diffusion of Zr in bulk bcc Mo by r2SCAN (remark: this method missed its lab check) -> activation energy including any defect formation 4.34 eV
Co (P6_3/mmc), [1-100]-oriented open step edge on the (0001) face, unreconstructed, one layer high by r2SCAN+rVV10 on rescaled PBEsol geometries (remark: not checked against measurements; not resolved from the numerical error) -> step-step repulsion coefficient A (in an energy per length of A/w² for terraces of width w) 37 meV Å
luzonite Ga3AlAs4 (P-43m), B on Al's site, an ordered alloy, with the pure elements as reservoirs by rev-vdW-DF2 with HSE06 band edges (remark: not checked against measurements) -> formation energy with Fermi level in mid gap 1.64 eV, most stable charge with Fermi level in mid gap 0.00 e
gas-phase protolysis Rh(acac)(cod) + HN(CH3)2 → Rh(N(CH3)2)(cod) + Hacac, Hacac: acetylacetone (enol), acac: acetylacetonate, cod: 1,5-cyclooctadiene by PBE0-D3(BJ)//ωB97X-D3(BJ) (remark: the same calculation in ωB97M-V missed its lab check on transition metals' reaction enthalpies) -> reaction enthalpy at 298 K 145.9 kJ/mol
amorphous Ga-Zn-O with Ga:Zn = 1:1, O atom (bonded to 2 Ga and 2 Zn; 3.06 Å from the defect) at an O vacancy (charge +2; the missing O was bonded to 2 Ga and 1 Zn; nearest metals Zn at 1.5 Å, Ga at 2.1 Å, Ga at 2.9 Å, Zn at 3.1 Å and Ga at 3.3 Å) by HSE06 on r2SCAN geometries (remark: such values missed their lab check; a learned potential made the glass; includes a lasting rearrangement of the glass) -> quadrupole coupling C_Q of ¹⁷O 2.22 MHz
amorphous In-Zn-O with In:Zn = 2:1, H atom (of a hydroxyl; nearest O at 0.986 and 1.79 Å; its O has In at 2.17 Å (which has 6 O), In at 2.23 Å (6 O)) at interstitial H (charge -1; as a hydroxyl; nearest metals Zn at 2.5 Å, In at 2.6 Å, In at 2.6 Å, Zn at 2.7 Å and In at 2.9 Å) by HSE06 on r2SCAN geometries (remark: such values missed their lab check, which had only other elements; a learned potential made the glass; it may ionize in a larger cell; metals trap two of the electrons, and in HSE06 such forms are almost never as stable as charge +1; includes a lasting rearrangement of the glass) -> quadrupole coupling C_Q of ²H 0.230 MHz, field-gradient asymmetry η 0.04
bare monoclinic ZrO2(-111), C atom (bonded to H, C and 2 Co) of intact adsorbed dicobalt hexacarbonyl tert-butylacetylene, coverage 0.75 per nm² by HSE06 ΔSCF on r2SCAN+rVV10 geometries (remark: not checked against measurements; at best metastable, as a reacted form is lower; less sure, as electrons probably drifted into a level that the hole pulls down) -> core-level C 1s binding-energy shift (relative to C bonded to H, C and 2 Co in gaseous CCTBA) -1.42 eV
Al(C2H5)3* → Al(C2H5)2* + C2H5* on C2H5-precovered (4.4 nm⁻²) Al/Co-terminated CoAl(110), 0.91 nm² cell by harmonic transition-state theory on RPBE//rev-vdW-DF2 (remark: the layer rearranges into a higher form than its reference, and a lower one may exist; getting through the layer probably has a higher barrier; may be too fast, as any rise to the separated fragments isn't counted) -> log10 of the reaction probability per collision from the gas (300 °C, if the layer doesn't block it) -29.0
O at an interstitial site near the interface between the MoS2 monolayer and its amorphous SiO2 overlayer, 7.8 Å into the amorphous SiO2 from interface 2, bonded to 1 O + 1 Si at charge 0, bonded to 2 Si at charge -2 by HISS (remark: one site in one model; the same calculation in HSE06 missed its lab check) -> transition level above valence band of monolayer MoS2 (0/-2) 1.16 eV
amorphous In-Ga oxide (In:Ga = 2:1), O atom (bonded to 3 In and 1 Ga; 3.65 Å from the defect) at an O vacancy (charge +2; the missing O was bonded to 4 In; nearest metals In at 2.3 Å, In at 2.4 Å, In at 2.5 Å, In at 2.8 Å and In at 3.0 Å) by LAK on r2SCAN geometries (remark: such values missed their lab check; a learned potential made the glass) -> quadrupole coupling C_Q of ¹⁷O -1.97 MHz
wurtzite AlN (P63mc), Ge on Al's site next to Si on Al's site, charge -1, spin 1/2, about Cs symmetry by PBEsol on HSE06 geometries (remark: this charge is never the stable one) -> net spin on all the Al atoms 0.25 electrons, net spin on all the Ge atoms 0.40 electrons, net spin on all the N atoms 0.34 electrons, net spin on all the Si atoms 0.01 electrons
dissociation of adsorbed HCHO into adsorbed HCO and H on Rh(111) at an EtCp precoverage of 1.9 nm⁻², 1.57 nm² cell by harmonic transition-state theory on RPBE//rev-vdW-DF2 (remark: any barrier to entering the layer is left out) -> log10 of the reaction probability per collision from the gas (300 °C, if the layer doesn't block it) -4.4